DFT results

LDA (VWN) predicts that tetragonal AlNSmTi2 (space group P4/mmm, #123) has an electronic density of states near the Fermi level (within about 0.2 eV) of 2.049 states/eV per atom, an electron spin polarization in an energy window around E_F of 62.55 % and a largest single-site spin moment (m_max) of 5.377 Bohr magnetons.

PET-OMat-S (machine-learned potential) predicts that TiCr5Ga2 (space group P-4m2) has a single-crystal elastic constant C44 of 77.88 GPa, a ν_H of 0.261, a longitudinal wave velocity of the polycrystalline aggregate of 6.046 km/s, a S-wave velocity of the polycrystalline material of 3.440 km/s and an elastic Debye temperature θ_D of 487.5 K.

PBEsol gives tetragonal scheelite bismuth vanadate (remark: doubtful: two programs disagree under PBEsol) an extinction coefficient k at 589 nm of 0.350.

r2SCAN predicts that trigonal RhSn4 (space group P3121, #152) ((11-20) plane strained biaxially by -1%) has an electronic density of states near the Fermi level (within about 0.4 eV) of 0.280 states/eV per atom, an E_strain of 2.236 meV/atom and an average in-plane stress (tensile positive) of -1.511 GPa.